Simulation summary

Task: estimate the r2SCAN meta-GGA result for CaRhAl11 (C2/m, no. 12).
Answer: formation energy from the elements -0.27 eV per atom

Q: What does r2SCAN+rVV10 give for C28H29NO5 (P1, no. 1)?
A: The N-site Vzz is -10.8 ×10²¹ V/m², the N-site field-gradient asymmetry parameter is 0.06, the magnitude of CQ(N) is 5.34 MHz and the highest NQR transition frequency for N is 4.08 MHz.

Q: What does r2SCAN meta-GGA give for Rh3Ga2Al2 (R-3m, no. 166)?
A: The average net Bader charge per Rh atom is -1.66 e, the average net Bader charge per Ga atom is 0.48 e and the average net Bader charge per Al atom is 2.01 e.

Task: estimate the r2SCAN meta-GGA result for Cs2S2O8 (cesium persulfate) (P2_1/c, no. 14).
Answer: average Bader volume of Cs 36.1 Å^3, average Bader volume of S 4.0 Å^3 and average Bader volume of O 17.5 Å^3